DFT results

Task: estimate the HSE result for Fe on Ti's site in Pb2ZrTiO6 (R3m) (remark: less sure for a partly filled d or f shell; the host's gap is unsure; this method missed its lab check).
Answer: (+1/-1) level relative to the valence band maximum 0.26 eV and (+1/-1) level's depth below the conduction band minimum 3.66 eV

Task: estimate the r²SCAN result for a magnesium-for-zinc substitution complexed with a nitrogen-for-oxygen substitution in IGZO (P2/m, #10) (cation-ordered model, O sublattice site surrounded by 2 Ga + 2 Zn at 1.99 Å on average, spin moment 1 μB at charge +2 and 0 μB at charge +1, higher-energy local minimum at charge +1) (remark: one charge is never the lowest (negative U); the pair isn't bound at some charges; this method missed its lab check).
Answer: (+2/+1) level relative to the valence band maximum 0.51 eV and (+2/+1) level's depth below the conduction band minimum 1.28 eV

Q: What does DD-PBE0 on r2SCAN geometries give for interstitially incorporated Zn in amorphous Si$_2$N$_2$O (mean of per-cell minimum-energy sites) (remark: not checked against measurements; a learned potential made the glass; the guest binds to a flaw of the glass in some cells)?
A: The (+2/0) level relative to the valence band maximum is 2.40 eV.

Q: What does HSE give for a copper-for-gallium substitution in ordered Ga$_{0.25}$Al$_{0.75}$P (P$\bar{4}$3m, #215) (ordered alloy) (remark: less sure for a partly filled d or f shell; a charge may not be stable; this method missed its lab check)?
A: The (+1/0) level relative to the valence band maximum is 0.02 eV and the (+1/0) level's depth below the conduction band minimum is 2.29 eV.

Task: estimate the r²SCAN result for a carbon-for-silicon substitution complexed with a carbon-for-silicon substitution in β-silicon nitride (P6$_3$/m, #176) (lowest formation energy configuration for each q) (remark: the pair may not be bound; its two charges lie on unlike sites or axes; not checked against measurements).
Answer: (0/-2) level relative to the valence band maximum 2.63 eV, shift per unit pressure of the (0/-2) defect level measured from the valence band edge, E$_T$ − E$_V$ 8 meV/GPa and linear pressure coefficient of E$_{CBM}$ − ε(0/-2) 7 meV/GPa

Q: What does HSE give for a lanthanum-for-zirconium substitution complexed with an oxygen monovacancy in zircon (ZrSiO$_4$) (lowest formation energy configuration for each q) (remark: not checked against measurements)?
A: The (-1/-2) level relative to the valence band maximum is 6.28 eV, the shift per unit pressure of the (-1/-2) defect level measured from the valence band edge, E$_T$ − E$_V$ is 18 meV/GPa and the linear pressure coefficient of E$_{CBM}$ − ε(-1/-2) is 10 meV/GPa.

Q: What does HSE give for a barium-for-hafnium substitution complexed with an oxygen monovacancy in monoclinic hafnium dioxide (P2$_1$/c, #14) (3-coordinate O site, mean O–Hf bond length 2.08 Å, spin-only moments 0 μB (charge -2) and 1 μB (charge -3))?
A: The (-2/-3) level relative to the valence band maximum is 5.63 eV and the (-2/-3) level's depth below the conduction band minimum is 0.09 eV.

Q: What does DD-r2SCAN give for a carbon-for-oxygen substitution in alpha-aluminium oxide (R$\bar{3}$c, #167) (overall spin moment 0 μB when the defect charge is +4, 1 μB when it is +3) (remark: it has rearranged away from the named sites; the same atoms are lower as another defect; an unsure charge correction)?
A: The (+4/+3) level relative to the valence band maximum is 2.42 eV and the (+4/+3) level's depth below the conduction band minimum is 7.73 eV.

Task: estimate the r²SCAN result for a magnesium-for-germanium substitution in alpha-quartz germanium oxide (lowest formation energy configuration for each q) (remark: not checked against measurements).
Answer: (-1/-2) level relative to the valence band maximum 2.11 eV, shift per unit pressure of the (-1/-2) defect level measured from the valence band edge, E$_T$ − E$_V$ -9 meV/GPa and linear pressure coefficient of E$_{CBM}$ − ε(-1/-2) 50 meV/GPa

Task: estimate the r²SCAN result for a calcium-for-gallium substitution complexed with a manganese-for-gallium substitution in hexagonal gallium(III) nitride (lowest formation energy configuration for each q) (remark: not checked against measurements).
Answer: (0/-1) level relative to the valence band maximum 1.30 eV, shift per unit pressure of the (0/-1) defect level measured from the valence band edge, E$_T$ − E$_V$ 13 meV/GPa and linear pressure coefficient of E$_{CBM}$ − ε(0/-1) 23 meV/GPa

Task: estimate the r2SCAN+rVV10 with HSE06 band edges result for an iodine-for-selenium substitution in 2H-molybdenum diselenide (P6$_3$/mmc, #194) (remark: not converged with the cell's size; this method missed its lab check).
Answer: (+1/0) level relative to the valence band maximum 1.06 eV and (+1/0) level's depth below the conduction band minimum 0.33 eV

Task: estimate the DD-r2SCAN result for substitutional technetium in carbon (Fd$\bar{3}$m, #227) (overall spin moment 1 μB when the defect charge is 0, 0 μB when it is -1).
Answer: (0/-1) level relative to the valence band maximum 3.13 eV and (0/-1) level's depth below the conduction band minimum 2.46 eV